First-principles data

Q: What does G0W0 with the Bethe-Salpeter equation (from r2SCAN) give for GaOF (space group Pnma)?
A: The calculated optical gap by G0W0 and the Bethe-Salpeter equation is 5.77 eV, the energy of the lowest direct exciton by G0W0 and the Bethe-Salpeter equation is 5.77 eV and the calculated binding energy of the exciton that the optical gap counts is 0.51 eV.